Simulation summary

crystal & functional & remark & reaction energy (each species adsorbed separately) [eV] \\
\hline
Rh(111): cyclo[CH(CH$_3$)CH$_2$CH$_2$CH$_2$CH$_2$]* → cyclo[C(CH$_3$)CH$_2$CH$_2$CH$_2$CH$_2$]* + H* & rev-vdW-DF2 & not checked against measurements & 0.09 \\